DFT results

elementary step CH3CH2CH* + * → CH3CH2C* + H* on Ru(10-15) by harmonic transition-state theory on rev-vdW-DF2 (remark: this method missed its lab check on barriers) -> log10 of the forward rate constant in s⁻¹ at 200 °C 12.5, log10 of the forward rate constant in s⁻¹ at 300 °C 12.6, log10 of the forward rate constant in s⁻¹ at 400 °C 12.6, log10 kb (s⁻¹ per site, unit coverages) at 300 °C 5.9
elementary step CH3CH2CH2* + * → CH3CHCH2* + H* on Mo(111) by harmonic transition-state theory on optB88-vdW//rev-vdW-DF2 (remark: the same calculation in rev-vdW-DF2 missed its lab check on barriers) -> log10 of the forward rate constant in s⁻¹ at 200 °C 9.2, log10 of the forward rate constant in s⁻¹ at 300 °C 9.9, log10 of the forward rate constant in s⁻¹ at 400 °C 10.4, log10 kb (s⁻¹ per site, unit coverages) at 300 °C 6.0